Calculated properties

Calculations on Al substituting for Zn (Al_{Zn}) in ordered Mg₀.₅Zn₀.₅Se (P3m1) (1 in 9) with PBE (remark: doubtful) yield a net spin moment of the cell of 0.235 μB and a largest spin moment on one atom of 0.024 μB.
With PBEsol+D3, we obtain for Hg substituting for Al in InGa2AlO6 (R3) (1 in 4) a net spin moment of the cell of 1 μB and a largest spin moment on one atom of 0.135 μB.
With optB88-vdW, we obtain for a neutral O vacancy in rhombohedral BiFeO3 (R3c) (40-atom cell) a net spin moment of the cell of 0.000 μB and a largest spin moment on one atom of 3.627 μB.
Calculations on Pb substituting for In (Pb_{In}) in ordered In₀.₅Ga₀.₅Se (P6̄m2) (1 in 8) with PBEsol (remark: doubtful: the moment doesn't fit the electron count, so bands are partly filled on this k-mesh) yield a net spin moment of the cell of 0.716 μB and a largest spin moment on one atom of 0.105 μB.
Calculations on a neutral Hg vacancy (V_{Hg}) in ordered HgS₀.₅Te₀.₅ (P4̄m2) (under -0.5% of biaxial strain in the (001) plane, 32-atom cell) with PBE (remark: doubtful) yield a net spin moment of the cell of 0.310 μB and a largest spin moment on one atom of 0.037 μB.
Calculations on Ge substituting for P in Al2PAs (P-4m2) (12.5% Ge) with PBE (remark: doubtful) yield a net spin moment of the cell of 0.234 μB and a largest spin moment on one atom of 0.029 μB.
With PBE+D3, we obtain for Ga substituting for Si (Ga_{Si}) in alpha-cristobalite silicon(IV) oxide (P4₁2₁2) (1 in 8) a net spin moment of the cell of 1 μB and a largest spin moment on one atom of 0.164 μB.
Calculations on S substituting for P (S_{P}) (next to 3 B and 1 Ga) in B1 Ga1 P2 (P3m1) (under +0.5% of biaxial strain in the (0001) plane, 1 in 18) with PBEsol (remark: doubtful: the moment doesn't fit the electron count, so bands are partly filled on this k-mesh) yield a net spin moment of the cell of 0.557 μB and a largest spin moment on one atom of 0.114 μB.
With mBJ, we obtain for a neutral In vacancy (V_{In}) in Al1 In1 O3 (R32) (40-atom cell) a net spin moment of the cell of 3 μB and a largest spin moment on one atom of 0.684 μB.
Calculations on N substituting for O (N_{O}) (site 2 of 2) in ordered Hf₀.₅Ti₀.₅SiO₄ (I4̄m2) (1 in 24) with vdW-DF-cx yield a net spin moment of the cell of 1 μB and a largest spin moment on one atom of 0.759 μB.
With PBEsol, we obtain for Ga substituting for Zn (Ga_{Zn}) (site 4 of 5) in Mg1 S6 Zn5 (P3m1) (6.67% Ga) (remark: doubtful: the moment doesn't fit the electron count, so bands are partly filled on this k-mesh) a net spin moment of the cell of 0.875 μB and a largest spin moment on one atom of 0.185 μB.
Calculations on O substituting for N in CrN (I4/mmm) (1 in 16) with AM05 yield a net spin moment of the cell of 0.322 μB and a largest spin moment on one atom of 2.186 μB.